Calculated properties

1. diffusion of the interstitial O along the Σ5 (310)[001] symmetric tilt grain boundary in CsCl-type RuAl: PBEsol (remark: not checked against measurements) segregation energy from the same defect in bulk RuAl (negative if bound) -1.74 eV